According to DD-RSH-CAM, substitutional vanadium on the bismuth site in α-Bi2Te3 (remark: this charge state isn't settled) has a distance from the V atom to its nearest neighbour, Te (charge -1) of 2.94 Å and a displacement of the V atom from the lattice site (charge -1) of 0.22 Å.